Calculated properties

According to r2SCAN meta-GGA, Li10N3Br [P-6m2] has a hole mass (in the ab plane) of 2.1 m_e and a hole mass (along c) of 3.0 m_e.

At the r2SCAN+U level, tetragonal Pu4NpO10 [I4/m] shows an electrons per atom (filled shells, Pu 5f) of 4.7, a band centre from the valence band top (filled shells, Pu 5f) of -1.80 eV, an electrons per atom (filled shells, O 2p) of 4.7 and a band centre from the valence band top (filled shells, O 2p) of -3.15 eV.

According to r2SCAN+U, orthorhombic MnB4O7 (manganese(II) tetraborate) [Cmcm] has a mean spins with what they induce (Mn) of 5 μB.

At the r2SCAN meta-GGA level, cubic Al2NiZr3N [Fd-3m] shows a field gradient Vzz (N) of -0.81 ×10²¹ V/m², a field gradient's asymmetry (N) of 0.00, a quadrupole coupling size (N) of 0.401 MHz and a highest NQR line (N) of 0.301 MHz.

According to r2SCAN meta-GGA, tetragonal Co3FeZr4 [I4/mmm] has a volume of 16.4 Å³/atom.

At the r2SCAN+rVV10 level, C12H12AgK5N2O22S4 [P-1] shows an electron density of states mass of 9.5 m_e, an effective density of conduction states at 300 K of 7.4e+20 per cm³, a distance to the next conduction band of 0.06 eV, a hole mass of 27 m_e, a hole density of states mass of 13 m_e and an effective density of valence states at 300 K of 1.2e+21 per cm³.

According to r2SCAN+rVV10, Cs3Rb3CdBr8 [R-3m] has a distance to the next valence band of 0.00 eV.

According to GW (G₀W₀@r2SCAN), rhombohedral MnZnF6 [R-3] has a calculated least direct gap of 5.48 eV, a calculated band gap with spin-orbit coupling of 5.49 eV, a distance between the two spins' valence tops of 0.92 eV, a distance between the two spins' conduction bottoms of 0.48 eV, a quasiparticle weight at valence top of 0.72 and a quasiparticle weight at conduction bottom of 0.72.